DFT results

With RPA@PBEsol//r²SCAN+rVV10, we obtain for MoO2Cl2 on clean Ge(100)-p(2×2) with buckled dimers (molecular adsorption, coverage 0.78 nm⁻²) (remark: not checked against measurements) an adsorption energy (negative if bound) of -1.38 eV.

With optB88-vdW//rev-vdW-DF2, we obtain for tungsten oxytetrafluoride (WOF4) in I4 (remark: not checked against measurements; has imaginary modes) a formation free energy at 200 °C, harmonic approximation, from elemental solid W plus O2 and F2 gases at 1 and 1 bar respectively of -2.439 eV per atom, a formation free energy at 300 °C, harmonic approximation, from elemental solid W plus O2 and F2 gases at 1 and 1 bar respectively of -2.374 eV per atom and a formation free energy at 400 °C, harmonic approximation, from elemental solid W plus O2 and F2 gases at 1 and 1 bar respectively of -2.311 eV per atom.

Calculations on the gas-phase dissociative electron attachment e⁻ + TiI4 → TiI3⁻ + I with ωB97M-V//ωB97X-D3(BJ) (remark: not checked against measurements; unsure, as CCSD(T) disagrees) yield a thermodynamic threshold energy at 0 K of -0.80 eV.

Calculations on an O atom (bonded to 3 Ga; to 2 In and 2 Ga without the defect; 2.80 Å from the defect) at interstitial H (charge -1; as a hydroxyl; nearest metals Ga at 2.5 Å, In at 2.6 Å, Ga at 2.7 Å, In at 2.7 Å and In at 3.5 Å) in amorphous In-Ga mixed oxide with a molar In-to-Ga ratio of 1:2 with LAK on r²SCAN geometries (remark: such values missed their lab check; a learned potential made the glass; metals trap two of the electrons, and in HSE06 such forms are almost never as stable as charge +1; includes a lasting rearrangement of the glass) yield a C_Q(¹⁷O) of 4.64 MHz.

With rev-vdW-DF2, we obtain for gaseous Zr(acac)3(OiPr) (from the crystal with space group Pna21, 4 formula units per primitive cell) a μ of 2.50 D and an average length of the Zr–O bonds of 2.158 Å.

Calculations on polar orthorhombic (Pca21) ZrO2 with Sc on 6.25% of the cation sites and compensating vacancies on 1.56% of the O sites (clamped to the polar phase's (111) plane at +3% biaxial strain, in its own lowest orientation, one quasi-random Zr30Sc2O63 cell) with HSE06 on r²SCAN+rVV10 geometries (remark: not checked against measurements; the best-oriented polar phase is strongly distorted) yield a calculated energy gap (counting any defect levels) of 5.07 eV.

With r²SCAN+rVV10, we obtain for the reaction Zr* + 4 F* + Zn(C2H5)2(g) → Zr vacancy + ZrF3(C2H5)(g) + ZnF(C2H5)(g) at a top Zr atom (originally bonded to 6 F) on β-phase ZrF4(100) (surface unit cell of 1.54 nm²) (remark: this method missed its lab check on which materials etch) an overall reaction energy per atom removed of 4.57 eV.

Calculations on a Ga atom (bonded to 4 O at 1.81 to 1.90 Å; 4.0 Å into the amorphous InGaZnO4 from the interface) in a stack of Al2O3 on InGaZnO4 (both amorphous) with HSE06 (remark: one small model of the interface) yield a gallium partial atomic charge (IAO scheme, ground state) of 1.06 e.